Simulation summary

LDA predicts that a 2D form of Ga3Se2S (No. 8) (1 layer) has an E_vac − E_VBM of 6.02 eV. rVV10 predicts that a neutral S-site vacancy (site 3 of 6) in ferroelectric SnPS3 (40-atom cell) has an average outward displacement of the defect's nearest neighbors of -0.228 Å and a maximum change in position of a host atom of 0.243 Å. PBEsol gives TaNiSi (No. 216) a formation energy from the elements of -0.37 eV atom⁻¹. PBEsol predicts that Pd substituting for Pt (10-fold site) in PtNi3GeSi (P3m1) (25% Pd) has a density of states N(E) averaged over approximately E_F ± 0.4 eV of 0.485 states/eV per atom.